{"formula": "ZnGaAlTe2Se2", "sg": "C2, monoclinic", "xc": "r²SCAN+rVV10", "shortest Al–Se distance [Å]": 2.42, "shortest Ga–Se distance [Å]": 2.44, "shortest Zn–Se distance [Å]": 2.49, "shortest Ga–Te distance [Å]": 2.60}
{"formula": "Ba3U2VS9", "sg": "P-3m1", "xc": "r²SCAN+rVV10", "shortest V–S distance [Å]": 2.42, "shortest U–S distance [Å]": 2.53, "shortest Ba–S distance [Å]": 3.55}
{"formula": "Zr3Pt2In3", "sg": "P-62m, hexagonal", "xc": "r²SCAN", "shortest Zr–Pt distance [Å]": 2.82, "shortest Pt–In distance [Å]": 2.93}
{"formula": "C12H20AuF6N4Sb", "sg": "P-1, triclinic", "xc": "r²SCAN+rVV10", "shortest H–C distance [Å]": 1.08, "shortest N–C distance [Å]": 1.35, "shortest Sb–F distance [Å]": 1.89, "shortest N–Au distance [Å]": 2.01}
{"formula": "Na2OsCdH6", "sg": "P-3m1, trigonal", "xc": "r²SCAN", "shortest Os–H distance [Å]": 1.71, "shortest Cd–H distance [Å]": 2.24, "shortest Na–H distance [Å]": 2.30}
{"formula": "AuZn2Sn4", "sg": "R-3m", "xc": "r²SCAN", "shortest Au–Zn distance [Å]": 2.63, "shortest Zn–Sn distance [Å]": 2.85, "shortest Au–Sn distance [Å]": 2.87}
{"formula": "Ta6W5Mo", "sg": "Immm, orthorhombic", "xc": "r²SCAN", "shortest Ta–Mo distance [Å]": 2.79, "shortest Ta–W distance [Å]": 2.79}
{"formula": "KNiUS3", "sg": "Cmcm, orthorhombic", "xc": "r²SCAN", "shortest Ni–S distance [Å]": 2.26, "shortest U–S distance [Å]": 2.67, "shortest K–S distance [Å]": 3.23}
{"formula": "ZnMnO2", "sg": "I-42d, tetragonal", "xc": "r²SCAN+U", "shortest Zn–O distance [Å]": 1.97, "shortest Mn–O distance [Å]": 2.05}
{"formula": "Sc3Zn", "sg": "P63/mmc", "xc": "r²SCAN", "NN Sc–Sc separation [Å]": 3.02, "shortest Sc–Zn distance [Å]": 3.07}
{"formula": "CaScMg2Au4", "sg": "R-3m", "xc": "r²SCAN", "shortest Sc–Au distance [Å]": 2.77, "shortest Mg–Au distance [Å]": 2.83, "shortest Ca–Au distance [Å]": 3.00}
{"formula": "CaCo6P4", "sg": "P-6m2, hexagonal", "xc": "r²SCAN", "shortest Co–P distance [Å]": 2.22, "shortest Ca–P distance [Å]": 2.75}
{"formula": "Y3MgAgAu2Cd2", "sg": "Amm2, orthorhombic", "xc": "r²SCAN", "shortest Mg–Ag distance [Å]": 2.72, "shortest Ag–Cd distance [Å]": 2.81, "shortest Mg–Au distance [Å]": 2.87, "shortest Y–Au distance [Å]": 3.04}
{"formula": "Ni12Ge3Si", "sg": "P4/mmm", "xc": "r²SCAN", "NN Ni–Ni separation [Å]": 2.44, "shortest Ni–Si distance [Å]": 2.44, "shortest Ni–Ge distance [Å]": 2.49}
{"formula": "FrCe2Br8", "sg": "P-1, triclinic", "xc": "r²SCAN+U", "shortest Ce–Br distance [Å]": 2.75, "shortest Fr–Br distance [Å]": 3.71}
{"formula": "Cu2HgI5", "sg": "P1, triclinic", "xc": "r²SCAN+U+rVV10", "shortest Cu–I distance [Å]": 2.54, "shortest Hg–I distance [Å]": 2.70}
{"formula": "Ca6LaZn2", "sg": "C2/m, monoclinic", "xc": "r²SCAN", "shortest Ca–Zn distance [Å]": 3.11, "shortest La–Zn distance [Å]": 3.31}
{"formula": "Ti4FePt5", "sg": "P4/mmm", "xc": "r²SCAN", "shortest Ti–Fe distance [Å]": 2.59, "shortest Ti–Pt distance [Å]": 2.67}
{"formula": "SrBiPuO6", "sg": "P-31c", "xc": "r²SCAN", "shortest Pu–O distance [Å]": 2.01, "shortest Bi–O distance [Å]": 2.34, "shortest Sr–O distance [Å]": 2.56}
{"formula": "Ti2Pt3Ga", "sg": "P2/m, monoclinic", "xc": "r²SCAN", "shortest Pt–Ga distance [Å]": 2.62, "NN Ti–Ti separation [Å]": 2.68}
{"formula": "Na4Co7O14", "sg": "P-6", "xc": "r²SCAN+U", "shortest Co–O distance [Å]": 1.85, "shortest Na–O distance [Å]": 2.27}
{"formula": "Ca2Au6Sn3", "sg": "P-62m, hexagonal", "xc": "r²SCAN", "shortest Au–Sn distance [Å]": 2.63, "shortest Ca–Au distance [Å]": 3.32}
{"formula": "Ti5Si2Te", "sg": "I4/mcm, tetragonal", "xc": "r²SCAN", "NN Si–Si separation [Å]": 2.45, "shortest Ti–Si distance [Å]": 2.57, "shortest Ti–Te distance [Å]": 2.78}
{"formula": "LaCu2", "sg": "I41/amd, tetragonal", "xc": "r²SCAN", "NN Cu–Cu separation [Å]": 2.43, "shortest La–Cu distance [Å]": 3.11}
{"formula": "La9CSb5O4", "sg": "P4/n, tetragonal", "xc": "r²SCAN+rVV10", "shortest La–O distance [Å]": 2.31, "shortest La–C distance [Å]": 2.36, "shortest La–Sb distance [Å]": 3.30}
{"formula": "Y2NiCu4Ga3", "sg": "P-4m2, tetragonal", "xc": "r²SCAN", "shortest Cu–Ga distance [Å]": 2.38, "shortest Ni–Cu distance [Å]": 2.41, "shortest Y–Cu distance [Å]": 3.07}
{"formula": "CaRhGe3", "sg": "I4mm, tetragonal", "xc": "r²SCAN", "shortest Rh–Ge distance [Å]": 2.38, "shortest Ca–Ge distance [Å]": 3.22}
{"formula": "C12H9ClN2O4", "sg": "P-1", "xc": "r²SCAN+rVV10", "shortest H–N distance [Å]": 1.03, "shortest C–H distance [Å]": 1.08, "shortest C–N distance [Å]": 1.33, "shortest O–Cl distance [Å]": 1.44}
{"formula": "SrTeS3", "sg": "Pna21, orthorhombic", "xc": "r²SCAN+rVV10", "shortest Te–S distance [Å]": 2.37, "shortest Sr–S distance [Å]": 2.97}
{"formula": "ordered ScMg0.5Hg0.5", "sg": "Fm-3m, cubic", "xc": "r²SCAN", "shortest Sc–Hg distance [Å]": 3.05, "shortest Sc–Mg distance [Å]": 3.05}
{"formula": "Rb2MnCrS4", "sg": "Fddd, orthorhombic", "xc": "r²SCAN+rVV10", "shortest Cr–S distance [Å]": 2.18, "shortest Mn–S distance [Å]": 2.36, "shortest Rb–S distance [Å]": 3.40}
{"formula": "Ag2PtI6", "sg": "P-31m, trigonal", "xc": "r²SCAN+rVV10", "shortest Pt–I distance [Å]": 2.70, "shortest Ag–I distance [Å]": 3.00}